DFT results

Within r²SCAN, Ti14Nb5O4N17 (P3m1) is found to have a density of 5.87 g cm⁻³, an energy above the convex hull of competing phases of 70 meV per atom, an energy of cohesion of 6.69 eV per atom and a D(E_F) of 0.39 per eV per atom.
Within r²SCAN+rVV10, AuLi3O (#221) is found to have a density of 6.52 g cm⁻³, an energy above the convex hull of competing phases of 150 meV per atom and an energy of cohesion of 3.55 eV per atom.
Within r²SCAN, CsHf2N3 (#166) is found to have a density of 9.52 g cm⁻³, an energy above the convex hull of competing phases of 62 meV per atom and an energy of cohesion of 6.04 eV per atom.
Within r²SCAN, MnN2Ti (#141) is found to have a density of 5.68 g cm⁻³, an energy above the convex hull of competing phases of 30 meV per atom, an energy of cohesion of 5.61 eV per atom and a D(E_F) of 0.30 per eV per atom.
Within r²SCAN, BeGa2O8Si2 (#142) is found to have a density of 4.64 g cm⁻³, an energy above the convex hull of competing phases of 56 meV per atom and an energy of cohesion of 5.80 eV per atom.
Within r²SCAN+rVV10, Ge24NaSn6TcTe32 (#8) is found to have a density of 6.13 g cm⁻³, an energy above the convex hull of competing phases of 62 meV per atom, an energy of cohesion of 3.31 eV per atom and a D(E_F) of 0.00 per eV per atom.
Within r²SCAN+rVV10, InP2Tl (#115) is found to have a density of 6.01 g cm⁻³, an energy above the convex hull of competing phases of 108 meV per atom and an energy of cohesion of 3.11 eV per atom.
In7O12Sc (#146) was studied in r²SCAN, where its density equals 6.84 g cm⁻³, its energy above the convex hull of competing phases equals 30 meV per atom and its energy of cohesion equals 4.82 eV per atom.
Within r²SCAN, CaP2Zr (#166) is found to have a density of 3.77 g cm⁻³, an energy above the convex hull of competing phases of -62 meV per atom, an energy of cohesion of 5.12 eV per atom and a D(E_F) of 0.11 per eV per atom.
Hf26N35 (C2/m) was studied in r²SCAN, where its density equals 10.61 g cm⁻³, its energy above the convex hull of competing phases equals 27 meV per atom, its energy of cohesion equals 7.30 eV per atom and its D(E_F) equals 0.11 per eV per atom.
CoPdPt2 (P4/mmm) was studied in r²SCAN, where its density equals 16.02 g cm⁻³, its energy above the convex hull of competing phases equals 37 meV per atom, its energy of cohesion equals 5.14 eV per atom and its D(E_F) equals 0.95 per eV per atom.
Within r²SCAN, O7Sb2Zr2 (#15) is found to have a density of 5.72 g cm⁻³, an energy above the convex hull of competing phases of 85 meV per atom and an energy of cohesion of 5.90 eV per atom.
GaO12Ti3Tl9 (#6) was studied in r²SCAN, where its density equals 7.70 g cm⁻³ and its energy of cohesion equals 4.59 eV per atom.
Within r²SCAN, Li4ScHf2N5 (P21/m) is found to have a density of 6.82 g cm⁻³, an energy above the convex hull of competing phases of 2 meV per atom and an energy of cohesion of 5.41 eV per atom.
Within r²SCAN, BeRuTi2 (#123) is found to have a density of 6.28 g cm⁻³, an energy above the convex hull of competing phases of 53 meV per atom, an energy of cohesion of 5.35 eV per atom and a D(E_F) of 0.33 per eV per atom.
BiHf17O48Sn6 (#5) was studied in r²SCAN, where its density equals 8.89 g cm⁻³, its energy above the convex hull of competing phases equals 43 meV per atom and its energy of cohesion equals 6.86 eV per atom.
Within r²SCAN, Dy6Ni16Si7 (#25) is found to have a density of 8.21 g cm⁻³, an energy above the convex hull of competing phases of 107 meV per atom and a D(E_F) of 0.63 per eV per atom.
Within r²SCAN+rVV10, As3Ga7O18 (#14) is found to have a density of 6.25 g cm⁻³, an energy above the convex hull of competing phases of 19 meV per atom and an energy of cohesion of 4.76 eV per atom.
Within r²SCAN+U, CaMn2O4 (Fddd) is found to have a density of 4.30 g cm⁻³. Experiment gives CaMn2O4 (marokite, Pbcm) a density of 4.63 g/cm³ (single crystal, X-ray density).
Within r²SCAN+rVV10, BiSnW8 (#123) is found to have a density of 16.31 g cm⁻³, an energy above the convex hull of competing phases of 111 meV per atom, an energy of cohesion of 7.21 eV per atom and a D(E_F) of 0.51 per eV per atom.
CoSbTe (#14) was studied in r²SCAN, where its density equals 8.16 g cm⁻³, its energy above the convex hull of competing phases equals -20 meV per atom, its energy of cohesion equals 3.36 eV per atom and its D(E_F) equals 0.21 per eV per atom. As measured, CoSbTe (marcasite type, Pnnm) has a density of 8.11 g/cm³ (298 K, X-ray density).
CNZr2 (#129) was studied in r²SCAN, where its density equals 6.88 g cm⁻³, its energy above the convex hull of competing phases equals 21 meV per atom, its energy of cohesion equals 7.46 eV per atom and its D(E_F) equals 0.18 per eV per atom.
Within r²SCAN, Pt2Ta (#71) is found to have a density of 20.01 g cm⁻³, an energy above the convex hull of competing phases of 17 meV per atom, an energy of cohesion of 7.24 eV per atom and a D(E_F) of 0.50 per eV per atom.
2H-CuO2Y was studied in r²SCAN, where its density equals 5.00 g cm⁻³, its energy above the convex hull of competing phases equals 20 meV per atom and its energy of cohesion equals 6.02 eV per atom.